Mo₃WZr₂N₆ [No. 156], +2% biaxial strain parallel to (112̄0), zero out-of-plane strain by DFT (r2SCAN) -> mean nearest-neighbour (NN) spacing 2.218 angstrom, shortest N–neighbor distance in the first coordination shell 2.184 angstrom, maximum distance from N to its first-shell neighbors 2.380 angstrom